{"compound": "one Cr atom on free-standing monolayer h-BN with a single N vacancy", "method": "RPBE on r²SCAN+rVV10 geometries", "remark": "the same calculation in r2SCAN+rVV10 missed its lab check", "depth of the deepest binding site below the free-atom energy (positive if bound) [eV]": 1.82, "penetration transition-state energy vs. free atom [eV]": 0.84, "relative energy of the deepest site (zero: adatom on pristine sheet) [eV]": -1.95, "saddle-point energy for permeation through the sheet, relative to an adatom on the pristine sheet [eV]": 0.70}
{"compound": "cubic tantalum metal", "space_group": "No. 229", "system": "pair of hydrogen and nitrogen interstitials, 108-site cell, d(H–N) = 4.08 Å, 1 host neighbor in common, CN(H–Ta) = 4, CN(N–Ta) = 6", "method": "PBEsol on rescaled r²SCAN geometries", "remark": "not checked against measurements", "binding energy (positive for attraction) [eV]": 0.064}
{"compound": "cubic copper", "space_group": "No. 225", "system": "Si_Cu-C_i pair, 108-atom host supercell, defects separated by 1.84 Å, no host atom adjacent to both, 5 copper atoms next to the carbon", "method": "r2SCAN meta-GGA", "remark": "not checked against measurements", "binding energy (positive for attraction) [eV]": 0.081}
{"compound": "one Bi atom on free-standing graphene with a six-atom hole (one ring) whose 6 rim atoms each carry one H", "method": "HSE06+rVV10 on r²SCAN+rVV10 geometries", "remark": "the same calculation in r2SCAN+rVV10 missed its lab check", "depth of the deepest binding site below the free-atom energy (positive if bound) [eV]": 0.27, "penetration transition-state energy vs. free atom [eV]": 1.59, "relative energy of the deepest site (zero: adatom on pristine sheet) [eV]": -0.07, "saddle-point energy for permeation through the sheet, relative to an adatom on the pristine sheet [eV]": 1.79}
{"compound": "one Ru atom on free-standing monolayer 1H-MoSe2 with two Se vacancies, one in each face and as close as they can be", "method": "rev-vdW-DF2 on r²SCAN+rVV10 geometries", "remark": "the same calculation in r2SCAN+rVV10 missed its lab check", "depth of the deepest binding site below the free-atom energy (positive if bound) [eV]": 4.91, "penetration transition-state energy vs. free atom [eV]": -3.75, "relative energy of the deepest site (zero: adatom on pristine sheet) [eV]": -2.11, "saddle-point energy for permeation through the sheet, relative to an adatom on the pristine sheet [eV]": -0.94}
{"compound": "one Al atom on free-standing pristine monolayer 1T-HfS2", "method": "RPBE on r²SCAN+rVV10 geometries", "remark": "the same calculation in r2SCAN+rVV10 missed its lab check", "depth of the deepest binding site below the free-atom energy (positive if bound) [eV]": 2.05}
{"compound": "Al", "space_group": "Fm-3m", "system": "Cu-S pair (Cu on Al's site and S off-centre on a vacant Al site), 108-site supercell, 3.11 Å apart, on lattice sites 2.82 Å apart, sharing no host neighbours, S beside 3 Al", "method": "r2SCAN meta-GGA", "remark": "this method missed its lab check on indium's pairs in Cu and Ag; may include binding to the vacancy beside S; may not be converged with the k-mesh", "binding energy (positive for attraction) [eV]": 0.063}
{"compound": "one Li atom on free-standing monolayer 1H-MoS2 with one Mo vacancy", "method": "r²SCAN+rVV10", "remark": "this method missed its lab check", "depth of the deepest binding site below the free-atom energy (positive if bound) [eV]": 4.50, "penetration transition-state energy vs. free atom [eV]": -3.83, "lowest-energy-site energy with respect to bulk lithium [eV]": -2.88, "ΔE_TS for passing through the sheet (ref. bulk Li) [eV]": -2.21, "relative energy of the deepest site (zero: adatom on pristine sheet) [eV]": -2.59, "saddle-point energy for permeation through the sheet, relative to an adatom on the pristine sheet [eV]": -1.92}
{"compound": "Ag adatom on free-standing monovacancy graphene (one C atom missing)", "method": "HSE06+rVV10 on r²SCAN+rVV10 geometries", "remark": "the same calculation in r2SCAN+rVV10 missed its lab check", "depth of the deepest binding site below the free-atom energy (positive if bound) [eV]": 1.82, "penetration transition-state energy vs. free atom [eV]": 1.22, "relative energy of the deepest site (zero: adatom on pristine sheet) [eV]": -1.65, "saddle-point energy for permeation through the sheet, relative to an adatom on the pristine sheet [eV]": 1.40}
{"compound": "one V atom on free-standing monolayer 1H-WSe2 with two Se vacancies, one in each face and as close as they can be", "method": "RPBE on r²SCAN+rVV10 geometries", "remark": "the same calculation in r2SCAN+rVV10 missed its lab check", "depth of the deepest binding site below the free-atom energy (positive if bound) [eV]": 3.06, "penetration transition-state energy vs. free atom [eV]": -1.09, "relative energy of the deepest site (zero: adatom on pristine sheet) [eV]": -1.90, "saddle-point energy for permeation through the sheet, relative to an adatom on the pristine sheet [eV]": 0.07}
{"compound": "one Ca atom on suspended single-layer 1H-WS2 with two vertically aligned S vacancies, one per face", "method": "rev-vdW-DF2 on r²SCAN+rVV10 geometries", "remark": "the same calculation in r2SCAN+rVV10 missed its lab check", "depth of the deepest binding site below the free-atom energy (positive if bound) [eV]": 2.95, "penetration transition-state energy vs. free atom [eV]": 4.12, "relative energy of the deepest site (zero: adatom on pristine sheet) [eV]": -2.09, "saddle-point energy for permeation through the sheet, relative to an adatom on the pristine sheet [eV]": 4.98}
{"compound": "single Au adatom on free-standing pristine graphene", "method": "RPBE on r²SCAN+rVV10 geometries", "remark": "the same calculation in r2SCAN+rVV10 missed its lab check", "depth of the deepest binding site below the free-atom energy (positive if bound) [eV]": -0.21, "penetration transition-state energy vs. free atom [eV]": 10.12}